We ran GGA-PBEsol on AlBN2 in Cm and found that its calculated bandgap energy is 2.9 eV.
When the (11-20) surface of HfNbC2 in P-6m2 (6.4 Å film) is calculated with PET-MAD-S 1.6 (machine-learned potential), the surface energy per unit area is 3.5 J m⁻².
When ordered Sn0.25Si0.75O2 in C2/m is calculated with GGA-PBEsol, the calculated bandgap energy is 3.3 eV.
We ran r²SCAN on V2ZrN3(10-10) surface in P-3m1 (5.2 Å film) and found that its electron work function is 4.6 eV.